Calculated properties

With HSE06, we obtain for Ga substituting for Hg in BaHg2 (space group Imma) (1 in 16) a density of states within about 0.4 eV of the Fermi energy of 0.629 states/eV per atom.
With SG4, we obtain for a S_O center in rhombohedral La3ScO (space group R-3m) (1 in 7) a density of states within about 0.4 eV of the Fermi energy of 1.124 states/eV per atom.
With AM05, we obtain for tetragonal Ti2Pt12ZnGa (space group I4/mmm) a density of states within about 0.4 eV of the Fermi energy of 0.548 states/eV per atom.
With rev-vdW-DF2, we obtain for an Al_Mg center (12-fold site) in hexagonal Mg6ZnIn2 (space group P-62m) (1 in 18) a density of states within about 0.4 eV of the Fermi energy of 0.361 states/eV per atom.
Calculations on a W_Mo center (site 2 of 4) in trigonal Ti4Mo4C3N5 (space group P3m1) (8.33% W) with HSE12s yield a density of states within about 0.4 eV of the Fermi energy of 0.371 states/eV per atom.
Calculations on a neutral V_Ni center (site 2 of 3) in hexagonal CoNi7 (space group P-6m2) (24-atom cell) with AM05 yield a density of states within about 0.4 eV of the Fermi energy of 1.520 states/eV per atom, a spin polarization near the Fermi level of -69.21 %, a total magnetic moment per cell of 18.02 μB and a maximum local spin moment of 1.783 μB.
Calculations on Zr5Pb3Sn (space group P63/mcm) with r2SCAN yield a density of states within about 0.4 eV of the Fermi energy of 0.571 states/eV per atom.
With r2SCAN+SOC, we obtain for a neutral Nb interstitial in ZrNb2Al (space group P4/mmm) (32-atom cell) a density of states within about 0.4 eV of the Fermi energy of 0.748 states/eV per atom.
Calculations on Sn substituting for Te in PtTe2 (space group P-3m1) (8.33% Sn) with HISS yield a density of states within about 0.4 eV of the Fermi energy of 0.194 states/eV per atom.
With HSE12, we obtain for a Hg_Ga center in L12 Fe3Ga (25% Hg) (remark: doubtful: the run may have ended in a false, metastable or unconverged electronic or spin state) a density of states within about 0.4 eV of the Fermi energy of 0.450 states/eV per atom and a spin polarization near the Fermi level of -48.44 %.
Calculations on Ca3Zn9In2Ga (space group Fmm2) with PBEsol yield a density of states within about 0.4 eV of the Fermi energy of 0.413 states/eV per atom.
Calculations on tetragonal Zr3Ti2Ag (space group P4/mmm) with LDA yield a density of states within about 0.4 eV of the Fermi energy of 1.114 states/eV per atom.